Simulation summary

When TS2 for the aqueous H2O2 oxidation of the Zn-Se bond in the Zn(OH)(H2O)2-SeH cluster model of ZnSe (3 further explicit waters, etchant at 1 mol/L, multistep oxidation; at this point: Se-O forms, Zn-Se breaks, O-O breaks and H transfer) is calculated with B3LYP-D4/C-PCM, the length of the Zn–Se bond to the leaving group is 2.575 angstrom and the imaginary-mode frequency νi (magnitude) is 465 1/cm.